{"formula": "CoGa4Al", "sg": "I4/mcm", "case": "(100) facet, no spin", "xc": "r²SCAN", "surface energy [J/m²]": 1.1}
{"formula": "BaMgO2", "sg": "P3_121", "case": "gap: HSE06", "xc": "the Bethe-Salpeter equation (on r2SCAN's bands)", "binding energy of the lowest singlet exciton by the Bethe-Salpeter equation [eV]": 0.559, "height of the first bright exciton above the lowest singlet [meV]": 0.000, "separation of the lowest singlet from the first that isn't dark [meV]": 0.000, "total oscillator strength of the first bright exciton [per nm³]": 0.19, "best-polarised oscillator strength of the first bright exciton [per nm³]": 0.3, "height of the lowest singlet exciton above the lowest triplet [meV]": 67.8}